Be2HgSSe2 [Cmc21]; HSE; electron effective mass m*: 0.27 m0
Cd5S4Se [I4/m]; MGGAC (remark: doubtful); electron effective mass m*: 0.25 m0
open-framework Si (Si24) [Cmcm], +1.6% uniaxial strain along [001]; r²SCAN; electron effective mass m*: 0.29 m0; vs measured: unstrained Si (phase not stated): electron mass = 0.19 m_e (light electrons (smaller of two masses))
Sc2S2Se [Immm], +1.5% [001]/[100] shear strain; SCAN+rVV10; electron effective mass m*: 0.47 m0
C4H11NO2Se [Pmn21], on the lattice of C4H11NO2S; TASK; electron effective mass m*: 1.20 m0
C6H14N8NiO2 [P21/c]; rVV10; electron effective mass m*: 1.63 m0
Be2CdZn2Se5 [I-4m2]; GGA-PBEsol; electron effective mass m*: 0.14 m0
C4H16B5NO11 [P1], +0.75% biaxial strain in the (001) plane; PBEsol+D3; electron effective mass m*: 0.73 m0
PbHgZn2Te4 [P3m1]; DFT-LDA; electron effective mass m*: 0.40 m0
CSe2 [P42/mnm], 2 GPa; DFT-LDA (remark: doubtful); electron effective mass m*: 0.83 m0
Ga2BPAs2 [Imm2]; rSCAN; electron effective mass m*: 0.30 m0
alpha-Zn2V2O7 [C2/c]; GGA-PBEsol (remark: doubtful); electron effective mass m*: 2.50 m0
Pb3O4 [Pbam]; r²SCAN; electron effective mass m*: 0.55 m0
Al4SeS3 [P1], in the Ga4SeS3 lattice; MGGAC (remark: doubtful); electron effective mass m*: 0.46 m0
C4H6N4O3Se2 [P-1]; r²SCAN+D4; electron effective mass m*: 2.82 m0
Ba2Ca2Sb2Se [I4/mmm]; r²SCAN; electron effective mass m*: 0.27 m0
HfZrTiO6 [P3m1]; r²SCAN; electron effective mass m*: 2.14 m0
Lu2CCl2 [R-3m], uniaxially strained by -1% along [1-100]; TASK (remark: doubtful); electron effective mass m*: 0.51 m0
Cu6V2S4TeSe3 [Cm], -0.5% equibiaxial strain in (001); GGA-PBEsol (remark: doubtful); electron effective mass m*: 1.47 m0
CsRbNiH4 [I-4m2], in the CsRbPdH4 lattice; HSE; electron effective mass m*: 0.71 m0
CsPb2F5 [I4/mmm]; DFT-LDA; electron effective mass m*: 0.42 m0
CaHfN2O8 [P-3]; r²SCAN (remark: doubtful); electron effective mass m*: 3.37 m0
C7H4Br2S [P21/m]; rVV10 (remark: doubtful); electron effective mass m*: 1.80 m0
C16H24B2P2 [P-1], at 2 GPa; rVV10; electron effective mass m*: 2.72 m0
Ga3AlPAs3 [P3m1], -1% biaxial strain in the (10-10) plane; r²SCAN+D3(BJ); electron effective mass m*: 0.17 m0
HfO2 [P42/nmc], uniaxially strained by +1.6% along [110]; AK13; electron effective mass m*: 0.90 m0
H8N2ClF [F-43m], at 2.5 GPa; HSE; electron effective mass m*: 0.44 m0
MgZnO2 [C2/m]; GGA-PBEsol; electron effective mass m*: 0.27 m0
Al7P6Sb [Cm], ε = +1.5% along [010], all other strain components zero; BEEF-vdW; electron effective mass m*: 0.35 m0
Cs2NaLi2Br5 [P1], uniaxially strained by +3% along [100]; r²SCAN; electron effective mass m*: 0.39 m0
Ca3SiO5 [I4/mcm]; GGA-PBEsol (remark: doubtful); electron effective mass m*: 1.30 m0
SnGe4Si7 [Cm]; GFN1-xTB (tight binding) (remark: doubtful: the gap is so narrow that the bands may be inverted); electron effective mass m*: 0.30 m0